| compound | space group | system | theory | result |
|---|---|---|---|---|
| MgBe<sub>4</sub>S<sub>2</sub>Se<sub>3</sub> | Imm2, no. 44 | - | DFT (r2SCAN) | lowest optical phonon at the zone centre (negative if imaginary) 65.81 cm⁻¹; mean electronic relative permittivity 5.106; long-wavelength refractive index (mean over directions) 2.260 |
| Ta<sub>4</sub>NbVC<sub>3</sub> | P3m1, no. 156 | - | MACE-MPA-0 (machine-learned potential) | lowest optical phonon at the zone centre (negative if imaginary) 47.22 cm⁻¹ |
| In3GaNAs3 | Amm2 | - | DFT (r2SCAN) | lowest optical phonon at the zone centre (negative if imaginary) -102.0 cm⁻¹ |
| SrNiZnAl2 | I4mm | - | hybrid DFT (HSE06) | lowest optical phonon at the zone centre (negative if imaginary) 111.9 cm⁻¹ |
| MgAg<sub>2</sub>GeSe<sub>4</sub> | I-4, no. 82 | +0.8% uniaxial deformation along [100] | DFT-PBEsol | lowest optical phonon at the zone centre (negative if imaginary) 18.65 cm⁻¹ |
| Pd<sub>3</sub>Hg | I4/mmm, no. 139 | lattice fixed to that of Pd<sub>3</sub>In | PET-OMAD-S (machine-learned potential) | lowest optical phonon at the zone centre (negative if imaginary) 118.2 cm⁻¹ |
| Ba<sub>2</sub>AgCuS<sub>4</sub> | P4/mmm, no. 123 | - | DFT-PBEsol | lowest optical phonon at the zone centre (negative if imaginary) 52.07 cm⁻¹ |
| Ba2ScAlO5 | Imma | - | MACE-MPA-0 (machine-learned potential) | lowest optical phonon at the zone centre (negative if imaginary) 86.09 cm⁻¹ |
| Mo4AlSiN2 | P-6m2 | - | PET-MAD-S 1.6 (machine-learned potential) | lowest optical phonon at the zone centre (negative if imaginary) 67.65 cm⁻¹ |
| CdAl<sub>2</sub>O<sub>4</sub> | Pnma, no. 62 | - | DFT (r2SCAN) | lowest optical phonon at the zone centre (negative if imaginary) 78.30 cm⁻¹; mean electronic relative permittivity 3.719; long-wavelength refractive index (mean over directions) 1.929 |
| YScB<sub>4</sub> | P6/mmm, no. 191 | - | hybrid DFT (HSE06) | lowest optical phonon at the zone centre (negative if imaginary) 219.8 cm⁻¹ |
| SnGe<sub>6</sub>Si | I-4, no. 82 | biaxial ε<sub>∥</sub> = +1%, (001) plane | SevenNet-0 (machine-learned potential) | lowest optical phonon at the zone centre (negative if imaginary) 63.25 cm⁻¹ |
| Sn<sub>5</sub>GeSi<sub>3</sub>C | Cm, no. 8 | under an applied pressure of 1 GPa | DFT-PBEsol | lowest optical phonon at the zone centre (negative if imaginary) 48.38 cm⁻¹ |
| AgCu2AsS4 | I-42m | - | PET-OMAD-S (machine-learned potential) | lowest optical phonon at the zone centre (negative if imaginary) 40.52 cm⁻¹; mean lattice thermal conductivity at 300 K 1.894 W/(m K); lattice thermal conductivity across the c axis at 300 K 2.041 W/(m K); lattice thermal conductivity along the c axis at 300 K 1.600 W/(m K); mean lattice thermal conductivity at 300 K with a single isotope of each element 1.900 W/(m K) |
| AuIn2SbTe2 | I-4m2 | - | rVV10 | lowest optical phonon at the zone centre (negative if imaginary) 13.70 cm⁻¹ |
| CsZnTlF<sub>4</sub> | I4mm, no. 107 | - | DFT (r2SCAN) | lowest optical phonon at the zone centre (negative if imaginary) 36.45 cm⁻¹; mean electronic relative permittivity 2.775; long-wavelength refractive index (mean over directions) 1.666; birefringence (extraordinary less ordinary index) -0.039 |